Calculated properties

Calculations on the (101) facet of Hf5MnSb2 (I4/mcm) (9.8 Å film) with GGA-PBEsol yield a surface energy of 1.78 J/m2.